| Crystal | Symmetry | Case | Theory | Remark | Isotropic ¹⁷O hyperfine constant A_iso [MHz] | ¹⁷O anisotropic HFCC A_aniso (A∥ = A_iso + 2A_aniso) [MHz] | ¹⁷O quadrupole coupling constant [MHz] | Local spin population from Voronoi analysis [electrons] |
|---|---|---|---|---|---|---|---|---|
| cubic yttrium sesquioxide | - | N-N pair (N_O–N_O), charge +1, spin 1/2, about C2 symmetry, nucleus: O with 4 Y at 2.25 to 2.32 Å, 3.56 Å from the atom with the most spin, mean of 2 alike | PBEsol on HSE06 geometries | - | -0.20 | 0.39 | -0.61 | 0.003 |
| tetragonal strontium titanium trioxide | - | Cr incorporated on the Ti sublattice (Cr_Ti), charge 0, spin 1, about C1 symmetry, nucleus: O with 1 Ti at 1.92 Å, 1 Cr at 1.96 Å and 2 Sr at 2.68 to 2.69 Å, 1.96 Å from the atom with the most spin | PBEsol on HSE06 geometries | some of the distortion may be the host's own | 1.87 | 1.86 | -2.54 | 0.036 |
| α-aluminum(III) oxide | R-3c, No. 167 | Ga-Zn pair (Ga_Al–Zn_Al), charge +1, spin 1, about C1 symmetry, nucleus: O with 2 Al at 1.85 to 1.94 Å, 1 Zn at 1.92 Å and 1 Ga at 2.08 Å, 2.86 Å from the atom with the most spin | DD-PBE0 on HSE06 geometries | HSE06, which gave the structure, may spread the hole too far | -12.9 | -16.7 | -5.45 | 0.200 |
| monoclinic hafnium(IV) oxide | P21/c, No. 14 | In-Ti pair (In_Hf–Ti_Hf), charge 0, spin 1/2, about C1 symmetry, nucleus: O with 3 Hf at 2.14 to 2.22 Å and 1 Ti at 2.27 Å, 2.85 Å from the atom with the most spin | DD-PBE0 on HSE06 geometries | a lower, rearranged state exists | -3.87 | -3.31 | -1.54 | 0.017 |